{"compound": "ScSbSeTe2", "system": "sheet", "method": "PBE", "remark": "doubtful", "ionization energy [eV]": 5.7}
{"compound": "GeBi2Te4", "system": "sheet, +1.6% uniaxial strain in its plane, at right angles to a shortest lattice vector", "method": "HSE06@PBE", "ionization energy [eV]": 5.5}